Computed values

crystal	system	method	remark	segregation energy from the ninth atomic layer to the sixth atomic layer (negative if favourable) [eV]	segregation energy from the ninth atomic layer to the top atomic layer, with that site's H gone to the gas as ½ H2 (negative if favourable) [eV]
hydrogen-covered silicon (001)-2×1 surface with its in-plane lattice parameter changed by +3.0%	neutral Bi atom on Si's site, 2.51 nm² surface cell	RPBE//r²SCAN+rVV10	r2SCAN+rVV10 missed its lab check	-0.01	-1.67